{"compound": "Ti", "space_group": "P63/mmc", "system": "point defect H_i, lowest-energy site, H coordinated by 6 Ti", "method": "r2SCAN", "H Bader charge [e]": -0.75, "volume of the H atom's Bader basin [Å^3]": 5.7}
{"compound": "an O vacancy holding one H in amorphous In-Ga-Zn oxide (In:Ga:Zn = 2:1:1)", "system": "charge 0, with H bonded to In at 2.01 Å, In at 2.25 Å, In at 2.28 Å, and 2.65 Å from the nearest O", "method": "r2SCAN", "remark": "a learned potential made the glass", "H Bader charge [e]": -0.46}
{"compound": "AlN", "space_group": "F-43m", "system": "H interstitial at the (111) intrinsic stacking fault, in the q = +1 charge state", "method": "r2SCAN", "QTAIM charge of H at the energetically most favorable site in the fault [e]": 0.36, "nearest-neighbour distance of H at the lowest-energy site in the fault [angstrom]": 1.035, "QTAIM charge of H at a site remote from the fault [e]": 0.39, "H nearest-neighbour distance far from the fault plane [angstrom]": 1.038}
{"compound": "InP", "space_group": "F-43m", "system": "cleavage along a (110) plane decorated with H interstitials, 4.05 H per nm² or 1 per primitive cell of the plane, neutral cell, cut between atomic planes 2.09 Å apart, with In and P outermost on both sides, with H in the crystal before cleaving", "method": "r2SCAN", "H Bader charge [e]": -0.46, "d_min(H-P) [angstrom]": 1.442, "out-of-plane expansion at the sheet [angstrom]": 0.26}
{"compound": "interstitial H in a non-crystalline In-Ga-Zn mixed oxide (In:Ga:Zn = 4:2:3 by moles of metal)", "system": "H attached to Zn at a distance of 1.78 Å, q = 0, no O closer to H than the one at 2.09 Å", "method": "r2SCAN", "remark": "a learned potential made the glass", "H Bader charge [e]": -0.06}
{"compound": "VC", "space_group": "Fm-3m", "system": "interstitial H, most stable site, H next to 1 C", "method": "r2SCAN", "remark": "run without spin, though r2SCAN would give the crystal moments", "H Bader charge [e]": -0.11, "volume of the H atom's Bader basin [Å^3]": 2.3}
{"compound": "single H substituting for one O in amorphous Ga–Zn oxide of composition Ga:Zn = 1:2", "system": "two H–Zn bonds (1.67 Å, 1.68 Å), first O neighbour of H at 2.59 Å, defect in the 0 charge state", "method": "r2SCAN", "remark": "a learned potential made the glass", "H Bader charge [e]": -0.41}
{"compound": "TaC", "space_group": "Fm-3m", "system": "hydrogen trapped by the carbon vacancy, H adjacent to 6 Ta", "method": "r2SCAN", "H Bader charge [e]": -0.71, "volume of the H atom's Bader basin [Å^3]": 6.2}
{"compound": "H_O in low-density a-InGaZnO4 (5.24 g/cm³)", "system": "total charge 0, r(H–Zn) = 1.68 Å, r(H–In) = 1.90 Å, r(H···O) = 2.78 Å to the nearest O", "method": "r2SCAN", "remark": "a learned potential made the glass", "H Bader charge [e]": -0.38}
{"compound": "interstitial H in a non-crystalline In-Ga-Zn mixed oxide (In:Ga:Zn = 3:1:2 by moles of metal)", "system": "two H–Zn bonds (1.72 Å, 1.89 Å), first O neighbour of H at 2.04 Å, defect in the 0 charge state", "method": "r2SCAN", "remark": "a learned potential made the glass", "H Bader charge [e]": -0.13}
{"compound": "Pd", "space_group": "Fm-3m", "system": "interstitial H diffusion, H in 3-fold Pd coordination at the rate-determining saddle point for three-dimensional diffusion", "method": "r2SCAN", "remark": "run without spin, though r2SCAN would give the crystal moments", "H Bader charge [e]": -0.03, "volume of the H atom's Bader basin [Å^3]": 2.5}
{"compound": "Ru", "space_group": "Fm-3m", "system": "interstitial hydrogen at a coherent (111) twin boundary", "method": "r2SCAN", "QTAIM charge of H at the energetically most favorable site in the fault [e]": -0.22, "nearest-neighbour distance of H at the lowest-energy site in the fault [angstrom]": 1.907, "QTAIM charge of H at a site remote from the fault [e]": -0.21, "H nearest-neighbour distance far from the fault plane [angstrom]": 1.938, "V_rel (far from the fault) [Å^3]": 2.2}
{"compound": "interstitial hydrogen in amorphous indium zinc oxide (In:Zn = 1:5)", "system": "two H–Zn bonds (1.67 Å, 1.68 Å), first O neighbour of H at 2.27 Å, defect in the 0 charge state", "method": "r2SCAN", "remark": "a learned potential made the glass", "H Bader charge [e]": -0.34}
{"compound": "interstitial hydrogen in amorphous indium zinc oxide (In:Zn = 1:3)", "system": "two H–Zn bonds (1.74 Å, 1.84 Å), first O neighbour of H at 2.30 Å, defect in the 0 charge state", "method": "r2SCAN", "remark": "a learned potential made the glass", "H Bader charge [e]": -0.19}
{"compound": "an O vacancy holding one H in amorphous In-Al-Zn oxide (In:Al:Zn = 3:1:2)", "system": "charge 0, with H bonded to Zn at 1.75 Å, In at 1.92 Å, and 2.71 Å from the nearest O", "method": "r2SCAN", "remark": "a learned potential made the glass", "H Bader charge [e]": -0.48}
{"compound": "Cu", "space_group": "Fm-3m", "system": "cleavage along a (110) plane decorated with H interstitials, 2.77 H atoms/nm² (1 per 4 primitive surface cells), charge-neutral supercell, cleaved between atomic layers 1.26 Å apart, H on the relaxed cleavage surface", "method": "r2SCAN", "H Bader charge [e]": -0.28, "d_min(H-Cu) [angstrom]": 1.633, "height of hydrogen relative to the outermost substrate atom [angstrom]": 1.07}